We ran GGA-PBEsol on As1 F1 Mg1 O4 Pb1 (C2/c) and found that its formation energy from the elements is -1.95 eV/atom.
We ran LDA on Ag2 Ge1 S3 (Cmc21) (remark: doubtful: it includes the strain energy of another functional's geometry) and found that its formation energy from the elements is -0.26 eV/atom. Experimentally, it has a formation enthalpy of -198 kJ/mol, or -0.342 eV/atom (298 K, EMF).
We ran RPA@r2SCAN on Ag2 Al4 Cu1 Ir1 (P3m1) and found that its formation energy from the elements is -0.27 eV/atom.
When BeTl2SiTe4 (Fmm2) is calculated with r²SCAN, the formation energy from the elements is -0.29 eV/atom.
When Li2BaSnSTeSe2 (Cm) is calculated with MACE-MPA-0 (machine-learned potential), the formation energy from the elements is -1.13 eV/atom.
When Ni3Ag7 (C2/m) is calculated with SOGGA11 (remark: doubtful: it includes the strain energy of another functional's geometry), the formation energy from the elements is 0.19 eV/atom.
We ran GGA-PBEsol on Ta6Te (C2/c) and found that its formation energy from the elements is 0.11 eV/atom.
We ran LAK on K1 Nb1 O6 Sc2 (R3) (remark: doubtful: it includes the strain energy of another functional's geometry) and found that its formation energy from the elements is -3.23 eV/atom.
When Au3 Co1 Ni4 (Cmmm) is calculated with r2SCAN+rVV10 (remark: doubtful: it includes the strain energy of another functional's geometry), the formation energy from the elements is 0.13 eV/atom.
We ran MACE-MPA-0 (machine-learned potential) on Al1 Cu2 Ga1 S1 Se3 (P1) and found that its formation energy from the elements is -0.60 eV/atom.
We ran r²SCAN on Ni9ZnBi2 (P4/mmm) and found that its formation energy from the elements is 0.11 eV/atom.
We ran LDA on As1 C1 Zr6 (R-3) and found that its formation energy from the elements is -0.43 eV/atom.
When LuAg4 (I4/m) is calculated with r2SCAN+rVV10, the formation energy from the elements is -0.21 eV/atom.
We ran PET-OMat-S (machine-learned potential) on Fe4IrNiSi2 (P-4m2) and found that its formation energy from the elements is -0.32 eV/atom.
We ran SCAN on As2 Ba3 Bi1 Na3 (P-62m) (remark: doubtful: it includes the strain energy of another functional's geometry) and found that its formation energy from the elements is -0.97 eV/atom.
When Ca2FeMoO6 (P4/mmm) is calculated with GGA-PBEsol (remark: doubtful), the formation energy from the elements is -2.25 eV/atom.
When Ba3 Pb2 Si2 Zn2 (Cm) is calculated with GGA-PBEsol, the formation energy from the elements is -0.39 eV/atom.
We ran RPA@r2SCAN on La3 N2 Sn1 (I4/mmm) and found that its formation energy from the elements is -1.06 eV/atom.
When Co4 Fe4 Mn1 Ni1 (P4mm) is calculated with GGA-PBEsol, the formation energy from the elements is 0.04 eV/atom.
We ran AM05 on Al7 As3 P3 Sb1 (Imm2) (remark: doubtful: it includes the strain energy of another functional's geometry) and found that its formation energy from the elements is -0.39 eV/atom.
We ran GGA-PBEsol on Mg2LaSi2 (P4/mmm) and found that its formation energy from the elements is -0.51 eV/atom.
We ran GGA-PBEsol on Mo2 N2 Si1 V1 (P4mm) and found that its formation energy from the elements is -0.37 eV/atom.
When B1 C1 Co2 (P-6m2) is calculated with SevenNet-l3i5 (machine-learned potential), the formation energy from the elements is 0.10 eV/atom.
When Be1 Cu2 S4 Si1 (Ama2) is calculated with r²SCAN, the formation energy from the elements is -0.72 eV/atom.